When Pt3Ga2As (Cmcm) is calculated with DFT-r2SCAN, the unscreened Drude plasma frequency ħω_p is 5.21 eV, the smallest eigenvalue of the unscreened plasma frequency tensor is 5.08 eV, the lowest plasmon frequency is 14.71 eV, the −Re(ε)/Im(ε) at a wavelength of 633 nm is 0.49, the absorptance averaged over the solar spectrum in the opaque limit is 35 % and the luminous transmittance of a 10 nm thick film is 32 %. When In₂La₃Mg₃Pt (P6̄2m) is calculated with DFT-r2SCAN, the unscreened Drude plasma frequency ħω_p is 2.48 eV, the lowest plasmon frequency is 11.61 eV, the −Re(ε)/Im(ε) at a wavelength of 633 nm is 0.04, the absorptance averaged over the solar spectrum in the opaque limit is 43 %, the luminous transmittance of a 10 nm thick film is 25 % and the width of the hyperbolic frequency range is 0.00 eV.